Computed values

Calculations on the band of the Si-O stretch of OH bonded to Si (mixed with the bend of OH bonded to Si; motion of the slab's own bonds; 7 modes per cell) at the reacting site before the step O-SiMe3* + WF6 → O-WF5* + SiMe3F (earlier: SiMe3(NMe2) binds at O-H and loses NMe2 as HNMe2) on (101)-oriented alpha-cristobalite SiO$_2$ with 4.9 Q3 Si-OH surface sites per nm² (cell covering 1.6 square nanometres) with GGA-PBEsol yield a mean length of the stretching bonds of 1.641 Å.